First-principles data

Q: What does HSE06 hybrid DFT give for the Cu2HfS2Se(100) surface in C2/m, No. 12 (9.2 Å film)?
A: The calculated band gap is 1.98 eV.

Task: estimate the optB88-vdW result for the TiTaC(11-20) surface in P3m1, No. 156 (7.6 Å film).
Answer: calculated band gap 0.00 eV

Task: estimate the HSE06 hybrid DFT result for the Cs4PtO4(100) surface in I4/m, No. 87 (8.5 Å film).
Answer: calculated band gap 1.17 eV

Task: estimate the HSE12s result for Ag2Cu2In in R-3m, No. 166.
Answer: calculated band gap 0.00 eV

Q: What does HSE06 hybrid DFT give for the Hf2Pt2GaBi(110) surface in I-42d, No. 122 (6.7 Å film)?
A: The calculated band gap is 0.00 eV.

Q: What does HSE06 hybrid DFT give for the Mg6AgAl(100) surface in I4/mmm, No. 139 (6.7 Å film)?
A: The calculated band gap is 0.00 eV.

Q: What does HSE06 hybrid DFT give for Ti2Rh4Ni2B in I4/mmm, No. 139?
A: The calculated band gap is 0.00 eV.

Q: What does HSE06 hybrid DFT give for Pd6InSb in I4/mmm, No. 139?
A: The calculated band gap is 0.00 eV.

Q: What does HISS give for ordered IrIn0.2Ga0.8 in P4/mmm, No. 123?
A: The calculated band gap is 0.00 eV.

Q: What does HSE06 hybrid DFT give for the BaMnFeP2(100) surface in I-4m2, No. 119 (7.6 Å film)?
A: The calculated band gap is 0.00 eV.

Q: What does HSE06 hybrid DFT give for the (11-20) surface of Ni2AgAl3 in P3m1 (6.9 Å film)?
A: The calculated band gap is 0.00 eV.

Q: What does MVS give for the (111) surface of Te in Pm-3m (10.9 Å film)?
A: The calculated band gap is 0.27 eV.
Experimentally, bulk Te (P3121) has a band gap of 0.34 eV (crystalline Te).

Task: estimate the HSE06 hybrid DFT result for the (010) surface of CuVO3 in Cm (6.3 Å film).
Answer: calculated band gap 0.90 eV

Task: estimate the HSE06 hybrid DFT result for the MgCu2GeSe4(100) surface in I-42m, No. 121 (14.3 Å film).
Answer: calculated band gap 1.45 eV

Task: estimate the HSE06 hybrid DFT result for the Ti4IrCu(110) surface in P4/mmm, No. 123 (8.5 Å film).
Answer: calculated band gap 0.00 eV

Task: estimate the r2SCAN meta-GGA result for the (10-10) surface of YAuO2 in P63/mmc (6.1 Å film).
Answer: calculated band gap 3.28 eV